{"compound": "InSnAsSe", "space_group": "P3m1, No. 156", "method": "r²SCAN+rVV10 with independent particles and HSE06's gap, at long wavelengths", "zero-frequency birefringence at the independent-particle level": 0.532, "n(0) (IPA)": 3.54}
{"compound": "Na2LaTcO6", "space_group": "P21, No. 4", "method": "r²SCAN with independent particles and HSE06's gap, at long wavelengths", "zero-frequency birefringence at the independent-particle level": 0.183, "n(0) (IPA)": 2.28}
{"compound": "CrVO4", "space_group": "Pnc2, No. 30", "method": "r²SCAN+U with independent particles and r²SCAN+U's gap, at long wavelengths", "zero-frequency birefringence at the independent-particle level": 0.484, "n(0) (IPA)": 3.01}
{"compound": "GaAsHI", "space_group": "P3m1, No. 156", "method": "r²SCAN with independent particles and HSE06's gap, at long wavelengths", "zero-frequency birefringence at the independent-particle level": 0.186, "n(0) (IPA)": 2.51}
{"compound": "rhombohedral Pb2ScNbO6", "space_group": "R3, No. 146", "method": "r²SCAN with independent particles and HSE06's gap, at long wavelengths", "zero-frequency birefringence at the independent-particle level": 0.039, "n(0) (IPA)": 2.37}
{"compound": "Ca2Hf5O12", "space_group": "P1, No. 1", "method": "r²SCAN with independent particles and HSE06's gap, at long wavelengths", "zero-frequency birefringence at the independent-particle level": 0.042, "n(0) (IPA)": 1.98}
{"compound": "LaCdScO4", "space_group": "Pnma", "method": "an independent-particle absorption spectrum (r²SCAN, shifted to HSE06's gap)", "zero-frequency birefringence at the independent-particle level": 0.065, "difference in optical absorption threshold between polarizations [eV]": 0.36, "n(0) (IPA)": 2.08, "ε_∞ (IPA)": 4.33, "absorption coefficient at 589 nm [per μm]": 0.00, "birefringence at 589 nm (if below the direct band gap)": 0.069}
{"compound": "Lu2CuFeO6", "space_group": "P21/c, No. 14", "method": "r²SCAN+U with independent particles and r²SCAN+U's gap, at long wavelengths", "zero-frequency birefringence at the independent-particle level": 1.405, "n(0) (IPA)": 3.78}
{"compound": "ordered Ga0.75Al0.25Sb", "space_group": "I-42m, No. 121", "method": "r²SCAN+rVV10 with independent particles and G0W0's gap, at long wavelengths", "zero-frequency birefringence at the independent-particle level": 0.001, "n(0) (IPA)": 3.52}
{"compound": "HfMo6S8", "space_group": "R-3, No. 148", "method": "an independent-particle absorption spectrum (r²SCAN, shifted to HSE06's gap)", "zero-frequency birefringence at the independent-particle level": 0.524, "difference in optical absorption threshold between polarizations [eV]": 0.00, "n(0) (IPA)": 4.49, "ε_∞ (IPA)": 20.12, "maximum theoretical power conversion efficiency (PCE) of a solar absorber layer 100 nm thick [%]": 25.9, "theoretical optical absorption edge minus bandgap [eV]": 0.10}
{"compound": "KGaSe2", "space_group": "I-4m2, No. 119", "method": "r²SCAN with independent particles and HSE06's gap, at long wavelengths", "zero-frequency birefringence at the independent-particle level": 0.011, "n(0) (IPA)": 2.32}
{"compound": "K3Cu3SeS2", "space_group": "Cmcm, No. 63", "method": "r²SCAN+rVV10 with independent particles and HSE06's gap, at long wavelengths", "zero-frequency birefringence at the independent-particle level": 0.428, "n(0) (IPA)": 2.31}
{"compound": "ZrMo6S8", "space_group": "P-1, No. 2", "method": "an independent-particle absorption spectrum (r²SCAN, shifted to HSE06's gap)", "zero-frequency birefringence at the independent-particle level": 0.637, "difference in optical absorption threshold between polarizations [eV]": 0.19, "n(0) (IPA)": 3.97, "ε_∞ (IPA)": 15.74, "maximum theoretical power conversion efficiency (PCE) of a solar absorber layer 100 nm thick [%]": 21.0, "theoretical optical absorption edge minus bandgap [eV]": 0.17}
{"compound": "GaPHI", "space_group": "P3m1, No. 156", "method": "r²SCAN with independent particles and HSE06's gap, at long wavelengths", "zero-frequency birefringence at the independent-particle level": 0.002, "n(0) (IPA)": 2.42}
{"compound": "Na3Cu3SeS2", "space_group": "Pmmn", "method": "r²SCAN+rVV10 with independent particles and HSE06's gap, at long wavelengths", "zero-frequency birefringence at the independent-particle level": 0.027, "n(0) (IPA)": 2.47}
{"compound": "YZr2Pt2AuSb4", "space_group": "I-42d", "method": "r²SCAN with independent particles and HSE06's gap, at long wavelengths", "zero-frequency birefringence at the independent-particle level": 0.052, "n(0) (IPA)": 5.02}